Calculated properties

When a neutral Pb vacancy in KPbP (space group P63mc) (24-atom cell, from the pure elements) is calculated with DFT (r2SCAN), the defect formation energy is 2.86 eV. We ran hybrid DFT (HSE06) on a neutral vacant Pd site (Va_Pd) (site 2 of 5) in In1 Mg1 Pd14 (space group P4/mmm) (relative to the pure elements, supercell of 32 atoms) (remark: doubtful: it includes the strain energy of another functional's geometry) and found that its defect formation energy is 1.31 eV. We ran PBEsol+SOC on NpOS (space group P4/nmm) and found that its magnetic moment is 0.89 Bohr magnetons per atom. We ran hybrid DFT (HSE06) on the (110) face of MnP-type WP (space group Pnma) (5.6 Å thick film) and found that its electron work function is 4.67 eV. We ran DFT (LDA) on the (110) face of Mg1 Ru2 Sc3 (space group P4/mmm) (9.1 Å thick film) (remark: doubtful) and found that its density of states within about 0.2 eV of the Fermi energy is 0.853 states/eV per atom. When Cu3 Ni1 Te4 (space group P-43m) is calculated with DFT (r2SCAN), the density of states within about 0.4 eV of the Fermi energy is 0.660 states/eV per atom. When Ag1 Au1 Cu2 F12 (space group C2) is calculated with hybrid DFT (HSE06), the magnetic moment is 0.00 Bohr magnetons per atom. We ran DFT (r2SCAN) on the (100) face of Ge1 Pt1 Si2 Zr2 (space group Pmn2_1) (4.0 Å thick film) and found that its electron work function is 4.64 eV.